Within r2SCAN+D3(BJ), trigonal Zr₃SSe₅ [P3m1, #156] is found to have a calculated E_g of 0.66 eV.
Within mBEEF, rhombohedral Fe₃Cd₂Si [R3̄m, #166] ((0001) in-plane biaxial strain of +2.4%) (remark: doubtful) is found to have a strain energy per atom of 9.190 meV atom⁻¹.